r2SCAN+rVV10//rev-vdW-DF2 predicts that HCOOH(a) → HCOO(a) + H(a) on Ru(0001) precovered with 1.3 hexafluoroacetylacetonato ligands/nm² (1.59 nm² cell, hfac: hexafluoroacetylacetonate) (remark: the same calculation in rev-vdW-DF2 missed its lab check on clean surfaces' barriers; an adsorbed state may be short-lived) has an activation energy from the adsorbed reactant of 0.56 eV.
rev-vdW-DF2 predicts that CH<sub>2</sub>C(C)CH<sub>2</sub>* → CH<sub>2</sub>C(C)CH* + H*, Al/Cu-terminated η2-CuAl(001), axes b < c < a (remark: this method missed its lab check) has an activation energy from the adsorbed reactant of 1.92 eV.
optB88-vdW//rev-vdW-DF2 predicts that the reaction Ir(hfac)(CO)2* → Ir(CF3C(O)CC(CF3)O)(CO)2* + H* on Ir(111) precovered with 1.2 hfac per nm² (1.61 nm² cell, hfac: hexafluoroacetylacetonate) (remark: the same calculation in rev-vdW-DF2 missed its lab check on clean surfaces' barriers) has an activation energy from the adsorbed reactant of 1.08 eV, an E<sub>a</sub>,app (from the gas-phase reactant) of -1.96 eV and a transition-state energy relative to that on the clean surface, both referenced to the gas phase of -0.30 eV.
rev-vdW-DF2 predicts that the reaction HfH(NH2)CpCl* → HfH(NH2)(Cp)* + Cl* on Hf/N-terminated HfN(100) (remark: this method missed its lab check) has an activation energy from the adsorbed reactant of 0.38 eV.